## Rb4SrPu3O12 (Im-3m)
DFT-r2SCAN results
electron DOS effective mass: 10 m0
effective DOS Nc (T = 300 K): 8.5e+20 cm^-3
energy offset of the next same-spin conduction band: 0.00 eV
energy offset to the CBM of the other spin channel: 1.11 eV
hole eff. mass: 1.4 m0
mh* (DOS): 1.3 m0

## WBrCl3 (P-1)
r2SCAN+U+rVV10 results
electron effective mass: 3.80 m0